Simulation summary

Q: What does optB88-vdW//r2SCAN+rVV10 give for HfI4 adsorbed on a full inhibitor layer of ethanol (bound by EtOH → C2H5O* + ½ H2; 5.7 per nm²) on bare Ru(0001) surface (1.57 nm² cell) (remark: not checked against measurements; it binds more strongly between the inhibitors)?
A: The molecular ΔE_ads (negative for binding) is -0.71 eV.

Q: What does r2SCAN+rVV10 give for H2O adsorbed on a full inhibitor layer of acetylacetone (enol) (bound by Hacac + NH2* → C5H7O2* + NH3; 3.4 per nm²) on amorphous Si₃N₄ with 4.3×10¹⁴ cm⁻² NH₂ and 4.3×10¹⁴ cm⁻² NH (1.16 nm² cell) (remark: this method missed its lab check on layers' densities and losses; one patch of a glass that a learned potential made; the slab has a lower form)?
A: The molecular ΔE_ads (negative for binding) is -0.40 eV.